Computed values

Calculations on Al4Ru5Cr (P4/mmm, tetragonal) with GAM yield an average DOS within approximately ±0.2 eV of the Fermi level of 0.775 states/eV per atom, a degree of spin polarisation around EF of 20.40 % and a maximum atom-resolved spin moment of 1.881 μB. Calculations on Ga2NiRhSr (I-4m2, tetragonal) with PBEsol+DMFT yield a theoretical E_gap of 0.00 eV. Calculations on the neutral Se vacancy (next to 2 Cd and 2 Zn) in ZnCd3SSe3 (Amm2, orthorhombic) (32-atom host supercell, chemical potentials taken from the elemental phases) with HSE (remark: doubtful: it includes the strain energy of another functional's geometry) yield a formation enthalpy of 3.37 eV. With rSCAN, we obtain for neutral As on the Sn site in SnCdAs2 (P-4m2, tetragonal) (32-atom host supercell, chemical potentials taken from the elemental phases) (remark: doubtful: it includes the strain energy of another functional's geometry) a formation enthalpy of 1.11 eV. Calculations on a (100)-oriented surface of Ti3Ge (Cmcm, orthorhombic) (thickness t = 9.0 Å) with GGA-PBEsol yield a workfunction of 3.32 eV. With vdW-DF2, we obtain for a (100)-oriented surface of PbCa2 (Pnma, orthorhombic) (thickness t = 18.4 Å) an electron affinity (EA) of 2.91 eV. Calculations on Pb4SSe2Te (P4/mmm, tetragonal) with HISS+SOC (remark: doubtful: the gap is so narrow that the bands may be crossed or inverted) yield a theoretical E_gap of 0.05 eV. Calculations on Hf5SSe8Te (Cm) with rVV10 yield a lowest zone-center optical phonon frequency (negative if imaginary) of 46.07 1/cm. With GGA-PBEsol, we obtain for Co incorporated on the Ru sublattice (site 2 of 2) in Ru2Si (Pnma, orthorhombic) (1/16 substitution) an average DOS within approximately ±0.4 eV of the Fermi level of 0.799 states/eV per atom. Calculations on In2SrBa2P4 (C2/m, monoclinic) with GGA-PBEsol yield a hole conductivity effective mass (directional harmonic mean) of 0.595 m_e. With r²SCAN, we obtain for a (11-20)-oriented surface of AuMn2N (R-3m, rhombohedral) (thickness t = 7.2 Å) a net magnetic moment μ of 1.57 μB/atom. With HSE, we obtain for Si incorporated on the P sublattice (site 4 of 4) in Al3In3P4As2 (P3m1, trigonal) (1/12 substitution) a theoretical largest spacing between adjacent energy levels near the Fermi level of 1.510 eV and a theoretical occupied-unoccupied gap of 0.000 eV. With SCAN+rVV10, we obtain for the neutral N vacancy (site 2 of 4) in AlGa3N2Sb2 (P1, triclinic) (32-atom host supercell, chemical potentials taken from the elemental phases) (remark: doubtful: it includes the strain energy of another functional's geometry) a formation enthalpy of 1.80 eV. Calculations on the neutral As vacancy (site 1 of 4) in TiZr3As4 (P3m1, trigonal) (32-atom host supercell, chemical potentials taken from the elemental phases) with HSE (remark: doubtful: it includes the strain energy of another functional's geometry) yield a formation enthalpy of 3.79 eV. Calculations on a (10-10)-oriented surface of InAu2Y (P63/mmc, hexagonal) (thickness t = 12.2 Å) with r²SCAN+SOC (remark: doubtful) yield an average DOS within approximately ±0.2 eV of the Fermi level of 0.505 states/eV per atom. Calculations on Sb incorporated on the Te sublattice in KTe (P63/mmc, hexagonal) (1/16 substitution) with r²SCAN yield a total spin magnetic moment of the cell of 1 μB and a maximum atom-resolved spin moment of 0.340 μB. Calculations on Ta incorporated on the vanadium sublattice in Mo5VTi2 (I4/mmm, tetragonal) (1/4 substitution) with LDA yield an average DOS within approximately ±0.4 eV of the Fermi level of 1.026 states/eV per atom. With PBEsol+DMFT, we obtain for a (001)-oriented surface of CoRh4 (C2/m, monoclinic) (thickness t = 16.8 Å) a largest paramagnetic-state d-shell local moment at long times of 1.100 μB, a largest instantaneous d-shell magnetic moment of 1.778 μB and a quasiparticle mass enhancement of 1.784. With GGA-PBEsol, we obtain for the neutral Pd vacancy (9-fold site) in InPdGd (P31m, trigonal) (27 atoms/cell) a mean outward displacement of first-shell atoms from the defect site of 0.009 Å and a greatest distance moved by any host atom of 0.033 Å. With GGA-PBEsol, we obtain for CuPd2Sc (Fmmm, orthorhombic) a mean atomic volume of 14.9 A^3/atom. With GGA-PBEsol, we obtain for the (110) surface of LaZn4 (Cmcm) (21.3 Å film) (remark: doubtful) an average DOS within approximately ±0.2 eV of the Fermi level of 0.637 states/eV per atom. Calculations on Sb substituting for Si in WTi2C2Si (P63/mmc) (1 in 8) with GGA-PBEsol yield a substitutional energy of 0.69 eV. Calculations on Al7Cu2Co5 (P4/mmm, tetragonal) with AM05 yield an average DOS within approximately ±0.4 eV of the Fermi level of 0.423 states/eV per atom. With TASK, we obtain for a (11-20) film of KScSe2 (about 14 Å thick (on the ordered crystal's own axes), with Cs for the outermost K) an electron affinity (EA) of 1.29 eV. Calculations on Ni5Ge (C2/m, monoclinic) with PBEsol+DMFT yield a theoretical E_gap of 0.00 eV. Calculations on a (001)-oriented surface of Al3Pt2Sr2 (C2/m, monoclinic) (thickness t = 12.9 Å) with r²SCAN yield a specific surface energy of 1.05 J m-2. With r²SCAN, we obtain for PdZr2Ge2 (C2/m, monoclinic) a cell parameter a of 10.38 Å, a b of 4.030 Å and a c-axis lattice parameter of 9.699 Å. With WC, we obtain for Zn4Mg4TeSSe6 (Cm, monoclinic) (remark: doubtful: it includes the strain energy of another functional's geometry) a formation energy referenced to the R3m phases of Mg2Zn2SSe3 and Mg2Zn2TeSe3 of -3.119 meV per atom. Calculations on Pt2Mo3W3 (P4mm, tetragonal) with LDA yield an average DOS within approximately ±0.4 eV of the Fermi level of 0.825 states/eV per atom. Calculations on a (11-20)-oriented surface of RhNaRb2Br6 (P-3m1, trigonal) (thickness t = 11.0 Å) with mBEEF yield a theoretical E_gap of 1.93 eV. With r²SCAN, we obtain for RuNb2 (Fmmm, orthorhombic) a mean atomic volume of 16.5 A^3/atom. With HSE06+D3(BJ), we obtain for a freestanding sheet of MoTiSe4 (Cm, monoclinic) (3-layer stack) a workfunction of 5.95 eV.